Simulation summary

Task: estimate the r²SCAN result for Zn<sub>2</sub>PdMg<sub>8</sub> in C2/m, No. 12.
Answer: average Mg Bader charge 1.38 e, average Pd Bader charge -4.39 e and average Zn Bader charge -3.32 e

Q: What does r²SCAN give for FeNi2 in Immm?
A: The average Fe Bader charge is 0.41 e and the average Ni Bader charge is -0.21 e.

Task: estimate the r2SCAN+rVV10 result for C<sub>14</sub>H<sub>13</sub>BrN<sub>2</sub>OS in P-1, No. 2.
Answer: average C Bader charge 0.17 e, average H Bader charge 0.12 e, average O Bader charge -1.23 e, average N Bader charge -1.31 e, average S Bader charge -0.03 e and average Br Bader charge -0.07 e

Q: What does r2SCAN+U give for CsNiSe<sub>2</sub>O<sub>8</sub> in R-3, No. 148?
A: The average Cs Bader charge is 0.92 e, the average Ni Bader charge is 1.59 e, the average Se Bader charge is 2.95 e and the average O Bader charge is -1.05 e.